Calculated properties

We ran GGA-PBEsol on monoclinic YScTe3 in P21/m and found that its Θ_D (elastic) is 185.8 K.
We ran r²SCAN on monoclinic Si11C3 in Cm and found that its near-Fermi-level density of states (DOS, window half-width ≈ 0.4 eV) is 0.116 states/eV per atom.